DFT results

According to r2SCAN meta-GGA, orthorhombic Ti3Ir2B2 (#65) has a ρ_calc of 10.75 g/cm³, an E_compound − E_competing phases of 5 meV atom⁻¹, a cohesive energy of 6.83 eV per atom and a DOS at the Fermi level of 0.49 per eV per atom.